{"compound": "hexagonal MgGd₃AlS₇", "space_group": "P6₃", "system": "neutral Al self-interstitial, 24-atom cell", "method": "HSE06", "computed maximum bandgap in the neighbourhood of the Fermi energy [eV]": 1.949, "computed HOMO-LUMO energy gap ΔEHL [eV]": 0.156, "net spin magnetization integrated over the cell [μ_B]": 43, "max. atomic spin moment ms [μ_B]": 7.226}